DFT results

- amorphous SiO2 with 1.4 free OH per nm², etch step (*O)3SiF + HF(g) → (*O)2SiF2 + *OH (HF breaking the Si-O back bond), at the Si that starts bonded to F at 1.58, O at 1.63, O at 1.63 and O at 1.65 Å, whose 1.65 Å bond breaks, 1.45 nm² cell: transition-state theory on HSE06-D3(BJ)//r2SCAN+rVV10 (remark: r2SCAN+rVV10 missed its lab check on barriers; one patch of a glass that a learned potential made; one site of one small amorphous model; other bonds change too; the surface is metastable, as it has a lower form) log10 of the rate of crossing the barrier in s⁻¹ (from the gas at 1 Torr, per free site, 25 °C) -10.8, log10 of the rate of crossing the barrier in s⁻¹ (from the gas at 1 Torr, per free site, 250 °C) -5.1, log10 of the rate of crossing the barrier in s⁻¹ (from the gas at 1 Torr, per free site, 600 °C) -2.1, log10 of the rate constant of crossing the barrier in s⁻¹ (from the adsorbed state, 25 °C) -9.7, log10 of the rate constant of crossing the barrier in s⁻¹ (from the adsorbed state, 250 °C) -0.3, log10 of the rate constant of crossing the barrier in s⁻¹ (from the adsorbed state, 600 °C) 4.7
- gaseous Zn(OAc)2, name: bis(acetato)zinc: ωB97X-D3(BJ) Zn-O distance (center to ligand) 2.027 Å, smallest O-Zn-O angle 65 degrees, largest O-Zn-O angle 135 degrees
- GaN, Li_Ga, q = +1, S = 3/2, approximate Cs symmetry: PBEsol on HSE06 geometries (remark: a lower, rearranged state exists; the ground state is unsure) net spin on all the Ga atoms 0.01 electrons, net spin on all the Li atoms 0.06 electrons, net spin on all the N atoms 2.94 electrons
- substitutional F at the O site in low-density amorphous InGaZnO₄ (ρ = 5.53 g/cm³), fourfold-coordinated O site, originally 1.82 Å from Zn, 1.90 Å from Ga, 2.21 and 2.49 Å from two In, Fermi level at the bottom of the conduction band, ½F₂ and ½O₂ as references: HSE06 (relaxed in HSE06) (remark: a learned potential made the glass; not checked against measurements; one site in one model; includes a lasting rearrangement of the glass) formation energy (charge -1) 0.78 eV
- sinoite (Si₂N₂O), B_Si, C1 geometry, q = -1: RPBE at r2SCAN's lattice bond length B-O (at the defect) 1.493 Å
- a-HfO₂ slab with 6.7 surface OH per nm², (cyclopentadienyl)tris(dimethylamido)hafnium adsorbed on a full inhibitor layer of hexafluoroacetylacetone (enol) (bound by Hhfac + OH* → C5HO2F6* + H2O; 2.5 per nm²), less one molecule per cell,, lateral cell area: 1.19 nm²: transition-state theory on r2SCAN+rVV10 (remark: not checked against measurements; one patch of a glass that a learned potential made; the reference layer relaxed to a lower form; with estimated vibrations) Arrhenius activation energy of molecular desorption (250 °C) 0.91 eV, log10 of the prefactor of molecular desorption in s⁻¹ (250 °C) 19.1, log10 of the rate constant of molecular desorption in s⁻¹ (150 °C) 8.3, log10 of the rate constant of molecular desorption in s⁻¹ (250 °C) 10.4, log10 of the rate constant of molecular desorption in s⁻¹ (350 °C) 11.8
- cyclo[CCCH(O)CCHCH]_ad → CCHCHCCCHO_ad on the (111) surface of Mo: rev-vdW-DF2 C-C distance in the transition state (breaking bond) 1.94 Å, magnitude of the transition state's imaginary frequency (rigid slab) 216 cm-1, net Bader charge on the adsorbate in the transition state -2.55 e, zero-point correction to the forward barrier -0.06 eV
- theta-CuGa₂ (P4/mmm, no. 123), at the r2SCAN equilibrium geometry: PBEsol + Boltzmann transport with a constant mean free path (remark: not checked against measurements) transverse orbital magnetoresistance Δρ/ρ (averaged over three axes, with field times mean free path at 100 T nm) 0.90 %, transverse orbital magnetoresistance Δρ/ρ (averaged over three axes, with field times mean free path at 1000 T nm) 32 %, longitudinal orbital magnetoresistance Δρ/ρ (averaged over three axes, with field times mean free path at 100 T nm) 0.32 %, longitudinal orbital magnetoresistance Δρ/ρ (averaged over three axes, with field times mean free path at 1000 T nm) 11 %
- gas-phase ion-pair dissociation e⁻ + ReO₂F₃ → ReO₂F₂⁺ + F⁻ + e⁻: PBE0-D3(BJ)//ωB97X-D3(BJ) (remark: not checked against measurements) thermochemical threshold energy at 0 K 10.14 eV
- Cl substituting for Mo at the coincidence interface of tetragonal MoSi2(110) with Ti(0001), solute coverage 1 atom per 0.71 nm², 4:9 coincidence cell, 0.1° rotation, Ti strained 2.8% and 2.5%: PBEsol (remark: not checked against measurements; an idealized interface, with no sites tried inside the Ti) segregation energy from a substitutional site in bulk MoSi2 (negative if bound) (most stable site) -4.17 eV
- solid Hf(C5Me5)(iPr-famd)Cl2, molecular crystal, space group P212121, 4 formula units per primitive cell, hypothetical packing copied from the Zr analogue, an ordered model of a disordered crystal: r2SCAN-D4//rev-vdW-DF2 (remark: the same calculation in rev-vdW-DF2 missed its lab check on differences between like compounds) static sublimation energy (no vibrations) 115.8 kJ/mol, sublimation enthalpy at 298 K (estimated as the static energy minus 2RT) 110.9 kJ/mol, D4 dispersion part of the static sublimation energy 71.2 kJ/mol
- Si(110) covered with hydrogen except at the reacting site, band of the wag of SiH2 bonded to Cl and Si (one mode per cell) at the reacting site before the step SiH2Cl* → SiH* + HCl(g) (at two bonded surface atoms (Si-SiH2Cl and Si-H)), lateral cell size 1.3 nm²: r2SCAN+rVV10 harmonic wavenumber 804 cm-1, harmonic wavenumber with D in place of H 603 cm-1
- AlN, Ta_Al: DD-RSH-CAM distance from the Ta atom to its nearest neighbour, N (charge +2) 1.92 Å, displacement of the Ta atom from the lattice site (charge +2) 0.05 Å, distance from the Ta atom to its nearest neighbour, N (charge +1) 1.96 Å, displacement of the Ta atom from the lattice site (charge +1) 0.18 Å, distance from the Ta atom to its nearest neighbour, N (charge 0) 2.04 Å, displacement of the Ta atom from the lattice site (charge 0) 0.29 Å
- a free-standing (001) film of 6 cation layers cut from polar orthorhombic (Pca21) ZrO2, polar axis c, at -3% biaxial strain, with 1 × (OH⁻ added on the positive face and H⁺ added on the negative face) per 25 Å² cell: r2SCAN+rVV10 (remark: not checked against measurements) mean bond length of O bound to 2 cations (at the polarization's positive face) 1.99 Å, mean Bader charge of O bound to 2 cations (at the polarization's positive face) -1.29 e, mean bond length of O bound to 4 cations (at the polarization's positive face) 2.19 Å, mean Bader charge of O bound to 4 cations (at the polarization's positive face) -1.36 e, mean bond length of OH bound to 2 cations (at the polarization's positive face) 2.22 Å, mean Bader charge of OH bound to 2 cations (at the polarization's positive face) -0.70 e
- (100)-oriented Si₀.₅Ge₀.₅ in the 2×1 dimer reconstruction with one chemisorbed H at every dimer atom, C atom (in C5H9N2, which has no bond to the surface; bonded to H and 2 N) of reacted 1,3-dimethylimidazol-2-ylidene (turned into C5H9N2 (with H from the slab, with no bond to the surface)), adsorbate coverage of 0.82 per nm²: PBEsol ΔSCF on r2SCAN+rVV10 geometries (remark: not checked against measurements; one random arrangement of the alloy; other products may be lower; a charge-transfer final state, so the main line may lie higher) core-level C 1s binding-energy shift (relative to C bonded to 2 N in gaseous IMe) 0.96 eV
- gas-phase reaction B(OiPr)3 → B(OH)(OiPr)2 + propene: ωB97M-V//PBE0-D3(BJ) (remark: not checked against measurements) activation enthalpy at 298 K (one step) 259.8 kJ/mol, Gibbs energy of activation at 298 K and 1 bar (one step) 256 kJ/mol, Gibbs energy of activation at 500 K and 1 bar (one step) 253 kJ/mol, Gibbs energy of activation at 700 K and 1 bar (one step) 250 kJ/mol
- gaseous Hf(NEtMe)2⁺, doublet, rearranged, cation of: bis(ethylmethylamido)hafnium: ωB97X-D3(BJ) shortest Hf-N distance 1.971 Å
- bare AlAs(110), reaction PH3(g) → PH2* + H* (dissociative adsorption; PH2 goes to the Al atom and H to the As atom) at two bonded surface atoms (bare Al and bare As), 1.36 nm² slab cell: r2SCAN+rVV10 (remark: not checked against measurements) adsorption energy before reaction (negative if bound) -1.01 eV, reaction energy (from the separated reactants to the product) -0.66 eV
- Co at the (11-23)[1-100] symmetric tilt grain boundary in hcp Ru, substituting for Ru, 3.63 solute atoms per nm²: LDA + Landauer transport (remark: the same calculation in r2SCAN missed its lab check on pure metals' clean boundaries; the solute changed the boundary's structure; what a magnetic solute adds depends strongly on the functional; the functionals differ on the solute's moment; may not be converged) specific resistance added to the clean boundary's -0.020 fΩ m², specific resistance 0.624 fΩ m², mean electron reflection probability 52.0 %, Landauer conductance per area 0.8338 ×10¹⁵ S/m²
- the reaction SiCl2CH2CHCH2* → SiClCH2CHCH2* + Cl* on Si-terminated NiSi2(111): harmonic transition-state theory on RPBE//rev-vdW-DF2 log10 of the forward rate constant in s⁻¹ (200 °C) 5.0, log10 of the forward rate constant in s⁻¹ (300 °C) 6.3, log10 of the forward rate constant in s⁻¹ (400 °C) 7.2, log10 of the backward rate constant in s⁻¹ (300 °C, per site at unit coverages) 4.6
- YIrSi3 (I4mm), r2SCAN structure: HSE06 + Boltzmann transport with a constant relaxation time (remark: the same calculation in r2SCAN missed its lab check on Hall coefficients for a constant mean free path) ordinary weak-field Hall coefficient at 295 K (negative if electron-like) (field along a) 0.399 ×10⁻¹⁰ m³/C, ordinary weak-field Hall coefficient at 295 K (negative if electron-like) (field along c) 1.66 ×10⁻¹⁰ m³/C, ordinary weak-field Hall coefficient at 295 K (negative if electron-like) (averaged over directions) 0.818 ×10⁻¹⁰ m³/C
- BuSH adsorbed on 4H-SiC(0001), with one OH on each top Si atom, molecular adsorbate, areal density 1.02 nm⁻²: HSE06-D3//r2SCAN+rVV10 (remark: not checked against measurements; an idealized termination) adsorption energy (negative if bound) -0.54 eV
- gaseous RuCl2(CO)2⁻, doublet, anion of: dicarbonyldichlororuthenium: ωB97X-D3(BJ) zero-point energy 0.520 eV, lowest harmonic wavenumber 38 cm-1, highest harmonic wavenumber 2107 cm-1
- ZnO, oxygen vacancies, neutral charge state, isotropic average: PBEsol (partly with r2SCAN force constants) + T-matrix and Boltzmann transport (remark: the same calculation in r2SCAN missed its lab check; a lower structure may have been missed; this charge state may not be the stable one) threshold defect concentration (lowering the lattice thermal conductivity at 300 K by 10%) 1.9e+19 cm⁻³, threshold defect concentration (lowering the lattice thermal conductivity at 300 K by 50%) 3.2e+20 cm⁻³